DFT results

| Crystal | Space group | System | Functional | Remark | Result |
|---|---|---|---|---|---|
| bare NiSi(010), in the setting Pnma, whose b is the shortest axis | - | surface Ni atom (bonded to 4 Si, and to Xe of the adsorbate; 0.1 Å above the adsorbate-free surface's top heavy atom) beside reacted XeF2 (split into Xe (on Ni) and 2 × F (on Si)), coverage 0.89 per nm² | r2SCAN ΔSCF on r2SCAN+rVV10 geometries | its lab check passed, but had no case like this; the thin slab distorts; the surface is metastable, as it has a lower form; its calibration, in a metal, may not carry over; other products may be lower | Ni 2p3/2 binding energy (referenced to the Fermi level, calibrated to one measured line) 852.86 eV |
| polar o-HfO₂ with 12.5% of the cations replaced by La and 3.12% of the O sites left vacant as compensation | - | (111) film, equibiaxial strain 0%, one SQS realization, cell contents Hf₂₈La₄O₆₂ | r2SCAN+rVV10 | not checked against measurements | unit-cell dimension a 5.259 Å; b lattice parameter 5.092 Å; c 5.155 Å |
| baddeleyite-type hafnium oxide | - | Si substitutional on Hf (Si_Hf), total magnetic moment 1 μB for q = -1 and 0 μB for q = -2 | HSE | such barriers missed their lab check, and real ones can be far lower | classical thermal barrier for electron capture from the 1D configuration-coordinate model, starting charge state -1 0.03 eV; Marcus barrier height for electron trapping at the defect with charge -1 0.04 eV |
| dissociative (e,2e) reaction of gas-phase IrO₂I leading to neutral IrO₂ and the I⁺ ion | - | - | B2GP-PLYP-D3(BJ)//ωB97X-D3(BJ) | not checked against measurements; includes a large, rough spin-orbit shift | thermodynamic energy threshold E_thr at 0 K 13.02 eV |
| gas-phase dissociation W(OMe)2 → W(OMe) + OCH3 | - | - | r2SCAN-D4//ωB97X-D3(BJ) | not checked against measurements; a ground state's spin is unsure | energy required to break the bond at T = 0 K 5.02 eV |
| AlCpCl2 adsorbed on Al-terminated RuAl(100) | - | - | detailed balance with unit sticking on RPBE//rev-vdW-DF2 | the same calculation in rev-vdW-DF2 missed its lab check on binding energies | log₁₀ of the desorption rate coefficient in s⁻¹ at 200 °C 5.2; log₁₀ of the desorption rate coefficient in s⁻¹ at 300 °C 7.4; log₁₀ of the desorption rate coefficient in s⁻¹ at 400 °C 8.9 |
| a Si dangling bond (backed by two Si and one O) near the interface of Al2O3 on Si(001) | - | 0.6 Å into the Si from interface 2, the lower (001) face of Si against Al2O3, total charge +1, reaction: Si-H + H in a bond of the channel → bare Si + H2 | r2SCAN + transition-state theory with a kT/h prefactor | one path at one site in one model; the same calculation in HSE06 missed its lab check | log10 of the ZPE-corrected forward rate constant in s⁻¹ at 125 °C 1.4; log10 of the ZPE-corrected forward rate constant in s⁻¹ at 400 °C 6.3; decadic logarithm of the ZPVE-corrected rate constant of the reverse reaction in s⁻¹ at 125 °C 2.2; decadic logarithm of the ZPVE-corrected rate constant of the reverse reaction in s⁻¹ at 400 °C 6.8 |
| amorphous phase of In-Ga-Zn-O with 1:1:4 cation stoichiometry | - | O atom (bonded to 4 Zn at 1.93 to 2.01 Å), pristine structure from quench run 1 | r²SCAN | such values missed their lab check; a learned potential made the glass; the sign means little, as η is near 1 | ¹⁷O C_Q -2.54 MHz; quadrupole asymmetry parameter η 0.96 |
| Si(110) terminated with 1 ML H (one per top Si atom) and loaded with 3.2 HF/nm² | - | cell area 1.25 nm² | RPBE//r2SCAN+rVV10 | a rebuilt layer, which a real surface needn't reach; r2SCAN+rVV10 missed its lab check on level shifts | vacuum-level shift ΔE_vac from the unmodified surface, with the slab-interior potential as reference 0.38 eV |
| regular Si-O bond near the interface of nitrided SiO2 on 4H-SiC(11-20) | - | 0.7 Å into the amorphous SiO2 from interface 1, total charge 0, reaction: Si-O + H2O → Si-OH + H-O | r2SCAN+rVV10 | one path at one site in one model; may include a change elsewhere in the stack; not checked against measurements | activation barrier in the forward direction 1.23 eV; reverse energy barrier 0.30 eV; E_FS − E_IS 0.93 eV |
| gas-phase reaction CH3NHCH2CH2N(CH3)CH3 → CH3NHCHCH2 + HN(CH3)2 | - | - | RPBE//PBE0-D3(BJ) | not checked against measurements | reaction enthalpy Δ_rH at T = 298 K 4.3 kJ/mol |
| dissociation of adsorbed CH₂CH₂CH₂C into adsorbed CHCH₂CH₂C and H on Ir(211) | - | - | r2SCAN+rVV10//rev-vdW-DF2 | the same calculation in rev-vdW-DF2 missed its lab check | intrinsic activation energy of the surface step, from the adsorbed reactant 0.22 eV |
| RhSi | Pnma | interstitial B | r²SCAN | not checked against measurements | E_f − E_f,min for B sites, Rh-rich limit bounded by zero native defect formation energy 1.76 eV; E_f − E_f,min for B sites, Si-rich limit bounded by zero native defect formation energy 0.00 eV; ΔE_f relative to the most stable B site (midpoint chemical potentials) 0.21 eV |
| amorphous In-Zn oxide (In:Zn = 1:1) | - | O atom (bonded to 4 In at 2.10 to 2.31 Å), defect-free, quenched sample 3 | r2SCAN with semicore states | such values missed their lab check; a learned potential made the glass | ¹⁷O C_Q 5.70 MHz |
| F in place of one Al atom 4.3 Å below the Al/Rh-terminated RhAl(110) surface | - | - | BEEF-vdW on rescaled rev-vdW-DF2 geometries | the same calculation in rev-vdW-DF2 missed its lab check on pure metals | energy to replace one aluminum atom with fluorine, referred to gaseous HF less half a molecule of H₂ and to solid aluminum 4.80 eV |
| monoclinic-phase HfO₂(010) capacitor with Mo(110) electrodes and 5.6 excess O atoms per nm² | - | Mo atom (bonded to 10 Mo at 2.57 to 3.19 Å and 1 Hf at 3.52 Å; in the electrode's outer plane) in a stack | PBEsol ΔSCF on r2SCAN geometries | atoms' shifts narrowly missed their lab check; one small model of the interface | Mo 3d5/2 binding energy relative to the Fermi level, calibrated to one measured line 227.83 eV; Mo 3d core-level shift relative to the mean binding energy inside the electrode -0.35 eV; initial-state (IS) term of the Mo 3d core-level shift (CLS) with the mean line inside the electrode set to zero -0.24 eV; core-hole screening contribution to the Mo 3d binding energy shift from the average line position inside the electrode -0.11 eV |
| a-SiO₂ with a surface OH coverage of 4.1 per nm² | - | MoCl5 adsorbed on a full inhibitor layer of acetic acid (bound by AcOH + OH* → C2H3O2* + H2O; 3.4 per nm²), less one molecule per cell,, supercell area of 1.45 nm² | rev-vdW-DF2//r2SCAN+rVV10 | not checked against measurements; one patch of a glass that a learned potential made; the slab has a lower form | energy change on adsorption of the intact molecule (negative if bound) -0.94 eV |
| Ti2AlC | P63/mmc | Co on C's site | r²SCAN | - | q_Bader(Co) -1.66 e; magnetic moment on the Co atom 0.39 μ_B; relaxation volume 12.2 Å^3; minimum Co-Ti distance 2.24 Å |
| clean Ge/Si(001)-(2×1) surface with three Ge layers on top | - | reaction Si2H6(g) → SiH3* + SiH3* (dissociative adsorption; the two halves go to the two atoms of one dimer) at whichever two nearby dimer atoms give the lowest path (bare Ge and bare Ge), surface supercell of 2.36 nm² | transition-state theory on HSE06-D3(BJ)//r2SCAN+rVV10 | r2SCAN+rVV10 missed its lab check on barriers | common logarithm of the rate constant in s⁻¹ for the adsorbed reactant to cross the barrier at 800 °C 7.3; common logarithm of the rate constant in s⁻¹ for the adsorbed reactant to cross the barrier at 1000 °C 8.1 |
| the aqueous cleavage of the Si-N bond of SiF3-NHSiH3 (a cluster model of silicon nitride) by H2SO4 | - | 3 further explicit waters, etchant at 1 mol/L, its parts already together, associative path | ωB97M-V/SMD//B3LYP-D4 | this method missed its lab check; the change with temperature is unreliable; rough, as its top isn't a saddle; ωB97M-V's Si-N barriers are far below those from measured etch rates | ΔG‡ at 80 °C (maximum rise in G from the reactants or any prior on- or off-path minimum) 51.4 kJ/mol; common logarithm of the transition-state theory (TST) rate per bond per second with 1 molar pre-associated etchant at 80 °C 5.3; ΔG‡ at 160 °C (maximum rise in G from the reactants or any prior on- or off-path minimum) 67.0 kJ/mol; common logarithm of the transition-state theory (TST) rate per bond per second with 1 molar pre-associated etchant at 160 °C 4.9 |
| the gas-phase dissociative ionization e⁻ + B(allyl)Me2 → BMe2 + allyl⁺ + 2 e⁻ | - | - | B2GP-PLYP-D3(BJ)//ωB97X-D3(BJ) | not checked against measurements | thermodynamic energy threshold E_thr at 0 K 11.65 eV |
| O-precovered Mo(110) (6.2 O per nm²) with adsorbed CO₂ | - | A = 1.12 nm² | r2SCAN+rVV10//rev-vdW-DF2 | the same calculation in rev-vdW-DF2 missed its lab check on clean surfaces | adsorbate binding energy (negative = attractive) -1.14 eV; adsorption energy difference from the bare surface (positive if weaker) 0.64 eV |
| reaction TiBr4(g) + 3/2 SiH3Cl(g) → TiSi(s) + 1/2 SiHCl3(g) + 4 HBr(g) | - | - | CCSD(T) with measured sublimation enthalpies and rev-vdW-DF2's formation energy of the solid | - | reaction enthalpy at 298 K 2.45 eV |
| MoO₂I₂ + HI → MoO(OH)I₃ (addition, gas phase) | - | - | transition-state theory with Eckart tunneling on ωB97M-V//ωB97X-D3(BJ) | not checked against measurements; part of the path wasn't followed, so the barrier may be higher; may be far slower at low pressure | high-pressure-limit log₁₀(reaction efficiency per collision) at 100 °C -13.0; high-pressure-limit log₁₀(reaction efficiency per collision) at 200 °C -11.3; high-pressure-limit log₁₀(reaction efficiency per collision) at 300 °C -10.1; high-pressure-limit log₁₀(reaction efficiency per collision) at 400 °C -9.3 |